Simulation summary

Mg2CoIrSn2 in P-4m2 was studied in vdW-DF-cx+SOC (remark: doubtful: it includes the strain energy of another functional's geometry), where its ΔE_mix vs. P4/nmm MgCoSn and P4/nmm MgIrSn equals 3.876 meV/atom.